First-principles data

r2SCAN with semicore states run on amorphous In-Ga oxide (In:Ga = 1:2), Ga atom (bonded to 5 O at 1.84 to 2.07 Å), defect-free, quenched sample 5 (remark: such values missed their lab check; a learned potential made the glass; the sign means little, as η is near 1) finished: NQCC C_Q for Ga-71 = -16.4 MHz
r2SCAN run on amorphous gallium-zinc oxide (5:1 Ga:Zn), Ga atom (bonded to 4 O; 3.00 Å from the defect) at interstitial H (charge -1; as H on metal; nearest metals Ga at 1.6 Å, Ga at 2.3 Å, Ga at 2.6 Å, Ga at 3.0 Å and Ga at 3.2 Å) (remark: such values missed their lab check; a learned potential made the glass; usually not the lowest form at this charge) finished: NQCC C_Q for Ga-71 = 16.7 MHz, asymmetry parameter η of the electric field gradient tensor = 0.85
r2SCAN run on amorphous In-Ga oxide (In:Ga = 2:1), Ga atom (bonded to 5 O; 3.11 Å from the defect) at interstitial H (charge -1; as H on metal; nearest metals In at 1.8 Å, In at 1.8 Å, Ga at 3.0 Å, Ga at 3.1 Å and In at 3.3 Å) (remark: such values missed their lab check; a learned potential made the glass; usually not the lowest form at this charge) finished: NQCC C_Q for Ga-71 = 24.9 MHz, asymmetry parameter η of the electric field gradient tensor = 0.31
r2SCAN run on Ga₂O₃ in the amorphous phase, Ga atom (bonded to 5 O; 3.10 Å from the defect) at interstitial H (charge -1; as a hydroxyl; nearest metals Ga at 2.3 Å, Ga at 2.5 Å, Ga at 2.7 Å, Ga at 2.8 Å and Ga at 3.0 Å) (remark: such values missed their lab check; a learned potential made the glass; metals trap two of the electrons; includes a lasting rearrangement of the glass) finished: NQCC C_Q for Ga-71 = -11.9 MHz, asymmetry parameter η of the electric field gradient tensor = 0.61
HSE06 on r2SCAN geometries run on amorphous Ga-Zn oxide (Ga:Zn = 1:1), Ga atom (bonded to 4 O; 3.26 Å from the defect) at an O vacancy (charge 0; the missing O was bonded to 1 Ga and 2 Zn; nearest metals Ga at 1.4 Å, Zn at 1.5 Å, Zn at 1.8 Å, Ga at 3.3 Å and Ga at 3.4 Å) (remark: such values missed their lab check; a learned potential made the glass) finished: NQCC C_Q for Ga-71 = 23.5 MHz
HSE06 on r2SCAN geometries run on In-Ga-Zn oxide (amorphous, 1:4:1 metal atomic ratio), Ga atom (bonded to 5 O; 2.37 Å from the defect) at interstitial H (charge -1; as a hydroxyl; nearest metals Ga at 2.4 Å, Zn at 2.5 Å, Ga at 2.8 Å, In at 2.8 Å and Zn at 3.0 Å) (remark: such values missed their lab check; a learned potential made the glass; metals trap two of the electrons, and in HSE06 such forms are almost never as stable as charge +1) finished: NQCC C_Q for Ga-71 = 15.7 MHz
r2SCAN with semicore states run on In-Ga-Zn oxide (amorphous, 1:3:6 metal atomic ratio), Ga atom (bonded to 4 O at 1.82 to 1.86 Å) (the higher in coupling of 2 such), defect-free, quenched sample 7 (remark: such values missed their lab check; a learned potential made the glass) finished: NQCC C_Q for Ga-71 = 12.7 MHz
HSE06 on r2SCAN geometries run on amorphous InGaZnO4 of low density (5.24 g/cm³), Ga atom (bonded to 4 O; 2.92 Å from the defect) at interstitial H (charge -1; as a hydroxyl; nearest metals Zn at 2.5 Å, Zn at 2.6 Å, In at 2.8 Å, Ga at 2.9 Å and Zn at 3.1 Å) (remark: such values missed their lab check; a learned potential made the glass; the structure isn't a minimum in HSE06; metals trap two of the electrons, and in HSE06 such forms are almost never as stable as charge +1) finished: NQCC C_Q for Ga-71 = 25.7 MHz